| Crystal | Symmetry | Case | Theory | Calculated VBM–CBM gap [eV] | lab value |
|---|---|---|---|---|---|
| Nb₃SnS₇Se | P3m1 | - | DFT-r2SCAN | 0.0 | - |
| Ca2SeF2 | P-3m1 | - | HISS | 4.2 | - |
| ordered Cd₀.₇₅Hg₀.₂₅Te | R3m | +0.75% uniaxial strain parallel to [11̄00] | DFT-r2SCAN | 0.5 | Cd0.75Hg0.25Te (alloy, F-43m): optical gap = 1.03 eV (film, electrodeposited, annealed at 300 C, optical absorption) |
| SrGeTeO₆ | P312 | - | GW (G₀W₀@r2SCAN) | 6.0 | - |
| LaPdIrGe₂ | I4̄m2 | in the LaCoIrGe₂ lattice | WC | 0.0 | - |
| ordered Sc₀.₂₅Al₀.₇₅N | R3m | (0001)-plane biaxial strain: +1.5%, cell clamped out of plane | HSEsol | 4.1 | - |
| Ag2CdSnBr6 | R3 | on the lattice of Na2CdSnBr6 | DFT-r2SCAN | 2.4 | - |
| Mg₂AgZn₃ | R3̄m | - | HSEsol | 0.0 | - |
| In₂AlP₂As | P3m1 | - | TASK | 2.2 | - |
| TaIr | P4/mmm | +1.5% uniaxial strain along [100] | DFT-HSE06 | 0.0 | - |
| Ga3PAsBi | Imm2 | on the lattice of Ga3PAsSb | DFT-HSE06 | 0.5 | - |
| KNaSr2Br6 | R3 | - | DD-PBE0+SOC | 7.2 | - |
| MgZr₂Rh | P4mm | at 3 GPa | LAK | 0.0 | - |
| hexagonal boron nitride | - | - | DFT-HSE06 | 5.5 | band gap = 5.8 eV (hexagonal, 298 K) |
| Zn₄O₃S | I4̄2m | at 4 GPa | DD-r2SCANH | 3.1 | - |
| Au2CuSn | R3m | - | HSE03 | 0.0 | - |
| CaZrN2 | R-3m | at 12 GPa | DFT-PBEsol | 0.3 | - |
| Al₄BAs₃Sb₂ | Cm | - | GW (G₀W₀@HSE06) | 1.5 | - |
| RbKTe | P4/nmm | - | RS-DDH | 3.3 | - |
| zinc orthotitanate (Zn₂TiO₄) | Pbam | in the Zn₂HfO₄ lattice | DFT-HSE06 | 3.7 | unstrained Zn2TiO4 (cubic inverse spinel, Fd-3m): optical gap = 3.56 eV (direct Tauc plot, phase assigned within multiphase powder, diffuse reflectance Tauc plot) |
| Rb₄RuO₄ | C2/m | shear strain of +3.38% between the [100] and [010] directions | DFT-PBEsol | 0.3 | - |
| vanadium diselenide (VSe₂) | R3̄m | - | HSE06+D3(BJ) | 0.0 | - |
| K₂NaN₉ | C2/m | - | rev-vdW-DF2 | 4.0 | - |
| Cs3Rb5Se4 | Pm | on the lattice of Cs3Rb5Te4 | DFT-PBEsol | 1.5 | - |